Calculated properties

Crystal; Case; Theory; Remark; Upper limit of log10 k∞ (k∞ in s⁻¹) at 200 °C; Upper limit of log10 k∞ (k∞ in s⁻¹) at 300 °C; Upper limit of log10 k∞ (k∞ in s⁻¹) at 400 °C
the gas-phase reaction HfF4(py) → HfF4 + pyridine; py: pyridine; a collision-limit estimate on r2SCAN-D4//PBE0-D3(BJ); not checked against measurements; 5.9; 7.9; 9.4
gas-phase reaction Mg(acac)2 → Mg(acac) + acac; acac: acetylacetonato; a collision-limit estimate on CCSD(T)//PBE0-D3(BJ); not checked against measurements; -37.0; -26.9; -19.7
the gas-phase reaction NiCl2(tmeda) → NiCl2 + tmeda; tmeda: tetramethylethylenediamine; a collision-limit estimate on PBE0-D3(BJ); not checked against measurements; -5.7; -1.5; 1.4
gas-phase reaction GeHEt3 → GeEt3 + H; -; a collision-limit estimate on ωB97M-V//PBE0-D3(BJ); not checked against measurements; -22.4; -15.5; -10.7
gas-phase reaction SiMe2Cl2 → SiMeCl2 + Me; -; a collision-limit estimate on CCSD(T)//PBE0-D3(BJ); not checked against measurements; -24.1; -16.6; -11.4
gas-phase reaction MoCl5(NH2) → MoCl5 + NH2; -; a collision-limit estimate on PBE0-D3(BJ); not checked against measurements; 2.8; 5.5; 7.4
gas-phase reaction In(guan) → In + guan; guan: N,N'-diisopropyl-2-dimethylamidoguanidinato; a collision-limit estimate on ωB97M(2)//PBE0-D3(BJ); "not checked against measurements; spin-orbit coupling is treated only roughly"; -18.9; -12.6; -8.2
gas-phase reaction CuCp(PEt3) → CuCp + PEt3; -; a collision-limit estimate on ωB97M(2)//PBE0-D3(BJ); not checked against measurements; -10.1; -5.2; -1.7